rVV10 predicts that tin ditelluride (SnTe2) (space group R-3m, rhombohedral) has a cell volume per atom of 33.1 Å^3/atom. GGA-PBEsol predicts that Zr3Te2Se (space group R32) has an E_form of -1.11 eV atom⁻¹.